DFT results

When Au_Cu (next to 2 Al, 6 Cu, 2 Nb and 2 Ta) in Al3Cu3NbTa (P4mm) (substituted fraction x = 1/12) is calculated with WC (remark: doubtful: it includes the strain energy of another functional's geometry), the energy of substitution is -0.12 eV.
We ran DFT-HSE06 on the (100) face of Zn3Cu2Sc2 (C2/m) (12.5 Å slab) and found that its E_vac − E_F is 3.38 eV.
When the (10-11) face of Pd2Cr2C (R-3m) (7.2 Å slab) is calculated with DFT-PBEsol (remark: doubtful), the surface energy σ is 2.18 J/m2.
When Ar_i^{0} in Sn2AgTeSe3 (R-3m) (supercell of 28 atoms) is calculated with DFT-PBEsol (remark: doubtful: a reported test of magnetic order or of stability may not show what is said of it), the DOS within ~0.4 eV of E_F is 0.289 states/eV per atom.
We ran DFT-r2SCAN on GaAgMg2Se4 (I-42m) and found that its mean atomic volume is 25.5 Å³/atom.
When a neutral Te vacancy (site 6 of 6) in Mg2BeCd3Te6 (P3m1) (48-atom cell) is calculated with DFT-HSE06, the mean outward displacement of first-shell atoms from the defect site is -0.329 Å and the maximum change in position of a host atom is 0.546 Å.
We ran DFT-PBEsol on Cd_Sn in Sn3Y2La3 (P6_3/mcm) (substituted fraction x = 1/12) and found that its energy of substitution is 1.63 eV.
When Al6Cu3Mn (P3m1) is calculated with DFT-PBEsol, the formation energy is -0.19 eV/atom.
We ran AM05 on Au5Pd3Rh (Imm2) (remark: doubtful: it includes the strain energy of another functional's geometry) and found that its enthalpy of mixing ΔH_mix from the I4/mmm end members RhPd8 and RhAu8 is -32.60 meV/atom.
We ran vdW-DF-cx on IrTa (Pmma) and found that its DOS within ~0.4 eV of E_F is 0.776 states/eV per atom.
When HgK2GeSe4 (I-42m) is calculated with DFT (LDA), the electron effective mass m* is 0.44 m0.
When P substituting for N in Ca4Sn2N (I41/amd) (1 in 4) is calculated with r2SCAN+SOC, the DOS within ~0.4 eV of E_F is 0.460 states/eV per atom.
When YIn3Ir4O14 (R-3m) is calculated with DFT-PBEsol, the density ρ is 9.403 g/cc, the average nearest-neighbor distance ⟨d_NN⟩ is 2.020 Å, the length of lattice vector a is 7.035 Å, the lattice constant c is 17.63 Å, the avg. distance from Y to its 8 NNs is 2.385 Å and the avg. distance from In to its 8 NNs is 2.345 Å.
When a vanadium-for-Pt substitution in 1T-PtS2 (11.1% V doping) is calculated with GAM (remark: doubtful), the net spin magnetic moment per cell is 1.066 Bohr magnetons.
When Au2Nb (Cmcm) is calculated with DFT-HSE06, the calculated E_gap is 0.00 eV.
When the (11-20) face of W2VCN2 (P-6m2) (8.5 Å slab) is calculated with r2SCAN+SOC, the DOS within ~0.2 eV of E_F is 0.432 states/eV per atom.
We ran r2SCAN+D3(BJ) on P_S in PdSeS (P3m1) (substituted fraction x = 1/9) and found that its DOS within ~0.4 eV of E_F is 0.340 states/eV per atom.
We ran MS-PBEl on Sr3Ir4Sn4 (I-42m) and found that its DOS within ~0.4 eV of E_F is 0.480 states/eV per atom.
We ran DFT-HSE06 on the (010) face of Zr2MnIn2S6 (C2/m) (10.9 Å slab) (remark: not the ground state) and found that its surface energy σ is 0.70 J/m2.
When the (11-20) surface of Ga5NP3As (R3m) (3.8 Å film) is calculated with DFT-r2SCAN, the EA is 3.47 eV.
We ran DFT-r2SCAN on Zr substituting for La in La2Zn3Al6 (P31m) (1 in 6) and found that its DOS within ~0.4 eV of E_F is 0.252 states/eV per atom.
When a vanadium-for-La substitution in rhombohedral perovskite AlLaO3 (substituted fraction x = 1/8) is calculated with DFT-r2SCAN (remark: doubtful: it includes the strain energy of another functional's geometry), the energy of substitution is 5.27 eV.
We ran HISS on V_Rb^{0} (site 1 of 2) in YRb2CsI6 (R3) (supercell of 30 atoms) and found that its calculated maximum gap around the Fermi energy is 4.578 eV, its calculated energy gap between occupied and unoccupied states is 0.000 eV, its net spin magnetic moment per cell is 1 Bohr magnetons and its largest single-site spin moment (m_max) is 0.125 Bohr magnetons.
We ran MS1 on As_Ti in orthorhombic TiBaO3 (substituted fraction x = 1/6) and found that its largest single-site spin moment (m_max) is 0.261 Bohr magnetons.
When Si_Li in ferroelectric NbLiO3 (substituted fraction x = 1/8) is calculated with r2SCAN+rVV10, the energy of substitution is 2.71 eV.
When the (11-20) face of AlB3P2As2 (P3m1) (6.7 Å slab) is calculated with DFT-HSE06, the E_vac − E_VBM is 5.60 eV.
When Sn_In in AlInSc4N6 (P3m1) (substituted fraction x = 1/4) is calculated with DFT-r2SCAN (remark: doubtful), the energy of substitution is 0.60 eV.
We ran DFT-r2SCAN on Ga7AlIn4P6As6 (P1) and found that its mean atomic volume is 23.3 Å³/atom.
When a (0001) thin film of Zn2IrGe (roughly 8 angstroms thick, using the ordered phase's crystallographic axes, outermost zinc atoms replaced by copper) is calculated with DFT-r2SCAN, the E_vac − E_F is 4.46 eV.
We ran rev-vdW-DF2 on Sn_Ta in TaK3SeTe3 (R3m) (substituted fraction x = 1/4) and found that its calculated maximum gap around the Fermi energy is 1.483 eV and its calculated energy gap between occupied and unoccupied states is 0.000 eV.
We ran HSE12 on Al5NiRu4 (C2/m) and found that its calculated E_gap is 0.00 eV.
We ran r2SCAN+SOC on Ag3PTe4 (Pmn2_1) (remark: doubtful: it includes the strain energy of another functional's geometry) and found that its formation energy is 0.00 eV/atom.